Calculated properties

r2SCAN gives gold replacing copper (AuCu) in CaMgCu (P4/nmm) (25% Au) an a-axis length of 4.311 Å, a lattice constant c of 7.529 Å, a mean dopant-site bond length (CN = 4) of 2.797 Å and a change in average atomic volume of 1.088 %.

PBEsol gives InGa4Al (C2/m) an a-axis length of 6.865 Å, a lattice constant b of 4.806 Å, a lattice constant c of 7.161 Å, a ρ_calc of 5.994 g cm⁻³, an average nearest-neighbor distance of 2.685 Å and a lattice parameter β (conventional cell) of 99.37 degrees.